First-principles data

Si0.5Ge0.5(100) with OH on each dimer's Si and H on its Ge, on alternate sides of the row, reaction Ge-H* + MoCl5 → Ge-MoCl4* + HCl at a full inhibitor layer of (dimethylamino)trimethylsilane (bound by SiMe3(NMe2) + H* → SiC3H9* + C2H7N; 3.3 per nm²), less one molecule per cell,, in-plane cell area 1.22 nm², pressure of the gas 10 Pa / transition-state theory on HSE06-D3(BJ)//r2SCAN+rVV10 (remark: not checked against measurements; an electron may have moved between the precursor and the surface; from a constrained structure, not a true saddle; its electronic state is in doubt; one random arrangement of the alloy; with estimated vibrations) / log10 of the net rate per site in s⁻¹, ignoring competing reactions (250 °C) -5.1 / log10 of the net rate per site in s⁻¹, ignoring competing reactions (400 °C) -4.0 / log10 of the net rate per site in s⁻¹, ignoring competing reactions (550 °C) -3.2
AlN(0001), with NH2 on three in four of the top Al atoms and NH3 on the rest, carrying the product of Ru(chd)(CO)3 → Ru(chd)(CO)2* + CO, reaction Ru(chd)(CO)2* + H2 → Ru(chd)(CO)2(H2) (which leaves the surface), surface cell area 1.00 nm² / r2SCAN+rVV10 (remark: not checked against measurements; a barrierless path may exist; the polar slab has an unscreened field; the surface rearranged as it relaxed) / activation barrier (from the adsorbed state) 0.54 eV / transition-state energy (relative to the separated reactants) 0.15 eV
a-Al2O3 with an OH site density of 7.2 sites/nm², MoCl5 adsorbed on a full inhibitor layer of FC6H4NH2 (bound by FC6H4NH2 + OH* → C6H5NF* + H2O; 3.6 per nm²), less one molecule per cell,, surface cell area 1.11 nm² / transition-state theory on HSE06-D3(BJ)//r2SCAN+rVV10 (remark: not checked against measurements; one patch of a glass that a learned potential made; the slab has a lower form; with estimated vibrations) / Arrhenius activation energy of molecular desorption (400 °C) 1.66 eV / log10 of the rate constant of molecular desorption in s⁻¹ (250 °C) 3.1 / log10 of the rate constant of molecular desorption in s⁻¹ (400 °C) 6.7 / log10 of the rate constant of molecular desorption in s⁻¹ (550 °C) 8.9
bare copper (111) vs. bare amorphous HfO2, initial uptake of tetrakis(tert-butoxo)hafnium with no inhibitor, precursor pressure of 10 Pa / transition-state theory on r2SCAN+rVV10 (no better than guessing on published processes) (remark: this method missed its lab check on sticking probabilities; first steps on ideal surfaces, not a film's selectivity; one patch of a glass that a learned potential made; the limits are for a further step that takes 1 s or no time; this approach missed its lab check on selectivity; uptake on bare HfO2 may be too high) / lower limit of log10 of the uptake rate on Cu(111) over that on bare HfO2 (350 °C) -3.9 / upper limit of log10 of the uptake rate on Cu(111) over that on bare HfO2 (350 °C) -0.2
m-HfO2(-111) with surface hydroxyls present as bridging OH (2.3 nm⁻²) and terminal OH (2.3 nm⁻²), reaction O-H* + HfCl4 → O-HfCl3* + HCl at a full inhibitor layer of butanethiol (bound by BuSH + OH* → C4H9S* + H2O; 3.8 per nm²), surface cell area 1.31 nm² / ωB97M-V//r2SCAN+rVV10 (remark: not checked against measurements; from a constrained structure, not a true saddle; the true top may be higher) / transition-state energy (relative to the separated reactants) 0.43 eV / activation barrier (from the adsorbed state) 1.68 eV / shift of the transition-state energy by the inhibitor (inhibited less uninhibited surface, each at its best site) 3.02 eV
NiAl(110) (clean surface), bis(ethylcyclopentadienyl)ruthenium adsorbed on a full inhibitor layer of aniline (bound by aniline → C6H6N* + ½ H2; 4.3 per nm²), less one molecule per cell,, surface cell area 0.92 nm² / transition-state theory on optB88-vdW//r2SCAN+rVV10 (remark: not checked against measurements; crowded by its periodic images; with estimated vibrations) / Arrhenius activation energy of molecular desorption (250 °C) 0.97 eV / log10 of the rate constant of molecular desorption in s⁻¹ (150 °C) 6.7 / log10 of the rate constant of molecular desorption in s⁻¹ (250 °C) 8.9 / log10 of the rate constant of molecular desorption in s⁻¹ (350 °C) 10.4
bare TiN(100), reaction Mn(EtCp)2 → C14H17Mn* + H* (by C-H scission, on the surface's metal atoms; Mn(EtCp)2 = bis(ethylcyclopentadienyl)manganese), 1.16 nm² cell / optB88-vdW//r2SCAN+rVV10 (remark: not checked against measurements; the gas's spin state is unsure; the product is barely a minimum) / reaction energy (from the separated reactants to the adsorbed products) -2.19 eV
amorphous MoO3 with 4.1 OH per nm² (a model of molybdenum's native oxide), bis(ethylcyclopentadienyl)ruthenium adsorbed on a full inhibitor layer of (dimethylamino)trimethylsilane (bound by SiMe3(NMe2) + H* → SiC3H9* + C2H7N; 2.7 per nm²), less one molecule per cell,, 1.46 nm² cell / transition-state theory on rev-vdW-DF2//r2SCAN+rVV10 (remark: not checked against measurements; one patch of a glass that a learned potential made; with estimated vibrations) / Arrhenius activation energy of molecular desorption (250 °C) 0.96 eV / log10 of the rate constant of molecular desorption in s⁻¹ (150 °C) 6.8 / log10 of the rate constant of molecular desorption in s⁻¹ (250 °C) 9.0 / log10 of the rate constant of molecular desorption in s⁻¹ (350 °C) 10.5
Co(0001), with a full layer of H in fcc hollows, reaction MoO2Cl2 → MoOCl2* + O*, 0.84 nm² cell / optB88-vdW//r2SCAN+rVV10 (remark: not checked against measurements) / reaction energy (from the separated reactants to the adsorbed products) 2.12 eV
bare Cu(111) surface, reaction [C4H9S]* + AlH3(NMe3) → H* + [C4H9S]AlH2(NMe3) (AlH3(NMe3) = trihydrido(trimethylamine)aluminium) at a full inhibitor layer of butanethiol (bound by BuSH → C4H9S* + ½ H2; 6.1 per nm²), less one molecule per cell,, in-plane cell area 1.48 nm², pressure of the gas 10 Pa / transition-state theory on r2SCAN+rVV10 (remark: not checked against measurements; with estimated vibrations) / Arrhenius activation energy of desorption of the gaseous product (250 °C) 1.83 eV / log10 of the prefactor of desorption of the gaseous product in s⁻¹ (250 °C) 19.2 / log10 of the rate constant of desorption of the gaseous product in s⁻¹ (250 °C) 1.6
bare W(110), reaction [C2H5O]* + HfCl4 → Cl* + [C2H5O]HfCl3 at a full inhibitor layer of ethanol (bound by EtOH → C2H5O* + ½ H2; 6.7 per nm²), less one molecule per cell,, 1.48 nm² cell, gas at 10 Pa / transition-state theory on rev-vdW-DF2//r2SCAN+rVV10 (remark: not checked against measurements; from a constrained structure, not a true saddle; the reference layer relaxed to a lower form; the top may be a constrained point on the way into the layer; with estimated vibrations) / log10 of the rate constant of the reaction from the adsorbed state in s⁻¹ (250 °C) 0.1
Si3N4 (amorphous, 4.3 F and 4.3 NH per nm² of surface), reaction F* + Hf(OtBu)4 → OtBu* + HfF(OtBu)3 (Hf(OtBu)4 = tetrakis(tert-butoxo)hafnium), surface cell area 1.16 nm² / rev-vdW-DF2//r2SCAN+rVV10 (remark: not checked against measurements; its edge-sharing tetrahedra may be unusually reactive; one patch of a glass that a learned potential made; the slab has a lower form) / reaction energy (from the separated reactants to the adsorbed products) -1.39 eV / reaction energy (from the separated reactants to the separated products) -0.30 eV / desorption energy of the gaseous product 1.08 eV
amorphous WO3 with 4.1 OH per nm² (a model of tungsten's native oxide), carrying the product of O-H* + Mo(MeCp)(CO)2(NO) → O-Mo(CO)2(NO)* + MeCpH, H2 adsorbed, in-plane cell area 1.46 nm², pressure of the gas 10 Pa / transition-state theory on HSE06-D3(BJ)//r2SCAN+rVV10 (remark: not checked against measurements; includes a rearrangement of the surface; one patch of a glass that a learned potential made; the precursor's own reaction is doubtful) / log10 of the equilibrium fractional coverage by the intact molecule, ignoring reactions (250 °C) -7.0
bare Ru(10-10) surface, reaction Hf(NMe2)4 → C8H23HfN4* + H* (by C-H scission; Hf(NMe2)4 = tetrakis(dimethylamido)hafnium) at a full inhibitor layer of aniline (bound by aniline → C6H6N* + ½ H2; 3.3 per nm²), surface cell area 0.92 nm² / r2SCAN+rVV10 (remark: not checked against measurements; r2SCAN+rVV10's magnetism here may be an artefact; the inhibitors move aside, over an unknown barrier) / reaction energy (from the separated reactants to the adsorbed products) -0.15 eV
hydroxylated monoclinic ZrO2(-111), with 4.5 bridging OH per nm², reaction [C4H9S]* + Zr(NMe2)4 → NMe2* + [C4H9S]Zr(NMe2)3 (Zr(NMe2)4 = tetrakis(dimethylamido)zirconium) at a full inhibitor layer of butanethiol (bound by BuSH + OH* → C4H9S* + H2O; 3.0 per nm²), 1.33 nm² cell / r2SCAN+rVV10 (remark: not checked against measurements) / reaction energy (from the separated reactants to the separated products) 0.74 eV
low-cristobalite SiO2(101) carrying 4.9 Si-H moieties per nm², reaction Si-H* + Mo(PhEt)2 → Si-Mo(PhEt)(PhEt·H)* (Mo(PhEt)2 = bis(ethylbenzene)molybdenum), in-plane cell area 1.63 nm², pressure of the gas 10 Pa / transition-state theory on HSE06-D3(BJ)//r2SCAN+rVV10 (remark: r2SCAN+rVV10 missed its lab check on sticking probabilities; a lower path may exist; the path runs on past a lower product; the saddle may be that of another motion; with estimated vibrations) / log10 of the reverse rate constant in s⁻¹ (250 °C) 7.6
bare TiC(100), reaction RuCp2 → Ru(C5H5)* + C5H5* (RuCp2 = bis(cyclopentadienyl)ruthenium), 1.21 nm² cell / RPBE//r2SCAN+rVV10 (remark: r2SCAN+rVV10 missed its lab check on barriers; a lower path may exist; a structure isn't fully relaxed; the path was followed in a higher electronic state) / activation barrier (from the adsorbed state) 2.71 eV / transition-state energy (relative to the separated reactants) 2.99 eV
Si(100)-(2×1), with one NH2 and one H on each dimer, and every NH2 on the same side of the row versus amorphous SiO2 with 4.1 OH per nm², initial uptake of HfCl4 with no inhibitor, precursor pressure of 10 Pa / transition-state theory on optB88-vdW//r2SCAN+rVV10 (no better than guessing on published processes) (remark: r2SCAN+rVV10 missed its lab check on sticking probabilities; first steps on ideal surfaces, not a film's selectivity; one patch of a glass that a learned potential made; the slab has a lower form; this approach missed its lab check on selectivity; uptake on nitrided Si is rough) / log10 of the uptake rate on nitrided Si over that on SiO2 (150 °C) 0.0 / log10 of the uptake rate on nitrided Si over that on SiO2 (350 °C) -1.4
amorphous TiO2 with 4.1 OH per square nanometre, following O-H* + MoOCl4 → O-MoOCl3* + HCl, reaction MoOCl3* + H2 → MoHCl3(OH)*, surface cell area 1.46 nm² / ωB97M-V//r2SCAN+rVV10 (remark: not checked against measurements; one patch of a glass that a learned potential made) / activation barrier (from the adsorbed state) 1.95 eV / transition-state energy (relative to the separated reactants) 1.88 eV / reaction energy (from the separated reactants to the adsorbed products) 0.53 eV
bare cubic TaN(100), distorted, inhibitor layer of butylphosphonic acid (bound by BuPO3H2 → PC4H10O3* + ½ H2), surface cell area 1.54 nm² / optB88-vdW//r2SCAN+rVV10 (remark: r2SCAN+rVV10 missed its lab check on layers' densities and losses; its electronic state is in doubt; r2SCAN+rVV10's magnetism here may be an artefact) / saturation coverage (until sites run out or further molecules gain over 1.9 eV less than the first) 5.2 molecules per nm²
GaN(0001) with θ(OH) = 0.75 and θ(H2O) = 0.25 per top-layer Ga atom, reaction O-H* + MoF6 → O-MoF5* + HF, surface cell area 1.05 nm² / rev-vdW-DF2//r2SCAN+rVV10 (remark: not checked against measurements; the polar slab has an unscreened field; the slab has a lower form) / reaction energy (from the separated reactants to the adsorbed products) -1.06 eV / reaction energy (from the separated reactants to the separated products) -0.22 eV / reaction energy (from the separated reactants to the separated products, with the surface annealed) -0.68 eV / desorption energy of the gaseous product 0.84 eV
clean CoSi2(111) whose top three atomic planes are Si, Co and Si, in that order, reaction Hf(NMe2)4 → C8H23HfN4* + H* (by C-H scission; Hf(NMe2)4 = tetrakis(dimethylamido)hafnium) at a full inhibitor layer of aniline (bound by aniline → C6H6N* + H*; 3.6 per nm²), less one molecule per cell,, in-plane cell area 1.10 nm², pressure of the gas 10 Pa / transition-state theory on rev-vdW-DF2//r2SCAN+rVV10 (remark: not checked against measurements; an unconfirmed saddle; with estimated vibrations) / log10 of the rate constant of the reaction from the adsorbed state in s⁻¹ (250 °C) -2.6
bare Pt(111), reaction C4H7O* + H2O → butanal + OH* at a full inhibitor layer of butanal (bound by butanal → C4H7O* + ½ H2; 5.4 per nm²), 1.67 nm² cell / RPBE//r2SCAN+rVV10 (remark: r2SCAN+rVV10 missed its lab check on layers' densities and losses) / activation barrier (from the adsorbed state) 2.13 eV / transition-state energy (relative to the separated reactants) 2.67 eV / reaction energy (from the separated reactants to the adsorbed products) 1.81 eV
hydroxylated wurtzite ZnO(0001), with 5.6 bridging OH per nm², MoO2Cl2 adsorbed on a full inhibitor layer of (dimethylamino)trimethylsilane (bound by SiMe3(NMe2) + H* → SiC3H9* + C2H7N; 2.8 per nm²), less one molecule per cell,, 1.44 nm² cell / optB88-vdW//r2SCAN+rVV10 (remark: not checked against measurements; includes a rearrangement of the surface; the polar slab has an unscreened field) / molecular adsorption energy (negative if bound) -2.24 eV